{"formula": "CuHf₂As₄", "sg": "P4̄m2", "case": "Ag at the Cu position (AgCu), 1 out of 4", "xc": "r2SCAN+rVV10", "N(E) within ~0.4 eV of E_F [states/eV per atom]": 0.199}
{"formula": "Au₃Pd₂₃CuY₉", "sg": "Cm", "xc": "hybrid DFT (HSE06)", "N(E) within ~0.4 eV of E_F [states/eV per atom]": 0.297}
{"formula": "Al₃Cu₂CoZrSc₂", "sg": "Amm2", "xc": "DFT-PBEsol", "N(E) within ~0.4 eV of E_F [states/eV per atom]": 0.871}
{"formula": "Ti₂SiN", "sg": "R3̄m", "xc": "r2SCAN+rVV10", "N(E) within ~0.4 eV of E_F [states/eV per atom]": 0.690}
{"formula": "ZnRhHf₄", "sg": "P4/mmm", "case": "Ti at the Hf position (TiHf) (13-fold site), 1 out of 16", "xc": "OFR2", "N(E) within ~0.4 eV of E_F [states/eV per atom]": 0.660}
{"formula": "Pt₄BaB₄", "sg": "I4/m", "case": "Al at the B position (AlB), 1 out of 12", "xc": "HLE17", "N(E) within ~0.4 eV of E_F [states/eV per atom]": 0.282}
{"formula": "Ba4SrGaAl5", "sg": "P-6m2", "xc": "r2SCAN+D4", "N(E) within ~0.4 eV of E_F [states/eV per atom]": 0.654}
{"formula": "AlTa₄C₃ MAX phase", "case": "La at the Ta position (LaTa) (6-fold site), La doping level: 4.17%", "xc": "r2SCAN+SOC", "N(E) within ~0.4 eV of E_F [states/eV per atom]": 0.262}